First-principles data

YSbTe4 (#187)
functional: LDA
atomic volume: 32 Å^3/atom

TiSiO4 (#216), using the SnSiO4 cell parameters
functional: PBE+U
incompressibility: 78 GPa